{"formula": "one W atom on free-standing pristine hexagonal bilayer SiO2", "case": "at the transition state for passing through", "xc": "r2SCAN+rVV10", "remark": "the top is a crossing of two electronic states", "out-of-plane distance from the centre plane of the sheet [angstrom]": 2.84, "site-projected moment of W (Hirshfeld scheme) [μ_B]": 3.70, "spin moment of the whole cell (N↑ − N↓) [μ_B]": 6, "distortion energy of the sheet [eV]": 0.32}
{"formula": "single In atom on suspended pristine single-layer 1H-WSe2, 2% biaxial tension applied", "case": "where it lands", "xc": "r2SCAN+rVV10", "remark": "this method missed its lab check", "out-of-plane distance from the centre plane of the sheet [angstrom]": 3.82}
{"formula": "one Cd atom on a perfect, vacancy-free 1T-HfS2 ML sheet (freestanding)", "case": "at the transition state for passing through", "xc": "r2SCAN+rVV10", "out-of-plane distance from the centre plane of the sheet [angstrom]": 0.03, "QTAIM charge of Cd [e]": 0.72, "minimum Cd–S distance [angstrom]": 2.41, "minimum Cd–Hf distance [angstrom]": 2.67, "distortion energy of the sheet [eV]": 4.66}
{"formula": "one Cr atom on free-standing pristine monolayer 1H-MoS2, at 6% biaxial tension", "case": "at the transition state for passing through", "xc": "r2SCAN+rVV10", "out-of-plane distance from the centre plane of the sheet [angstrom]": 1.35, "QTAIM charge of Cr [e]": 0.98, "site-projected moment of Cr (Hirshfeld scheme) [μ_B]": 3.10, "spin moment of the whole cell (N↑ − N↓) [μ_B]": 2, "minimum Cr–S distance [angstrom]": 2.21, "minimum Cr–Mo distance [angstrom]": 2.50}
{"formula": "single Pt atom on suspended pristine single-layer 1H-WSe2, 2% biaxial tension applied", "case": "where it lands", "xc": "r2SCAN+rVV10", "remark": "this method missed its lab check", "out-of-plane distance from the centre plane of the sheet [angstrom]": 2.72}
{"formula": "one O atom on free-standing graphene with a divacancy whose 4 rim atoms are replaced by O", "case": "at the transition state for passing through", "xc": "r2SCAN+rVV10", "remark": "bonds of the sheet break open; changing places with one of the sheet's atoms may be far easier; changing places with one of the sheet's atoms is probably far easier", "out-of-plane distance from the sheet's midplane [angstrom]": 1.55, "QTAIM charge of O [e]": -1.08, "O magnetic moment integrated in the PAW sphere [μ_B]": 0.00, "shortest guest–sheet O–C distance [angstrom]": 1.22, "largest shift in position of a sheet atom [angstrom]": 2.19, "strain energy of the sheet [eV]": 4.34}
{"formula": "Zr adatom on suspended single-layer 1H-MoS2 with a single Re_Mo substitution", "case": "at the transition state for passing through", "xc": "r2SCAN+rVV10", "out-of-plane distance from the centre plane of the sheet [angstrom]": 0.77, "QTAIM charge of Zr [e]": 1.78, "site-projected moment of Zr (Hirshfeld scheme) [μ_B]": 0.06, "spin moment of the whole cell (N↑ − N↓) [μ_B]": 1, "minimum Zr–S distance [angstrom]": 2.35, "minimum Zr–Re distance [angstrom]": 2.53}
{"formula": "one F atom on free-standing monolayer 1H-WSe2 with two Se vacancies, one in each face and as close as they can be", "case": "at the transition state for passing through", "xc": "r2SCAN+rVV10", "remark": "bonds of the sheet break open", "out-of-plane distance from the sheet's midplane [angstrom]": 0.32, "QTAIM charge of F [e]": -0.76, "F magnetic moment integrated in the PAW sphere [μ_B]": 0.01, "shortest guest–sheet F–W distance [angstrom]": 2.01, "largest shift in position of a sheet atom [angstrom]": 0.79, "strain energy of the sheet [eV]": 3.30}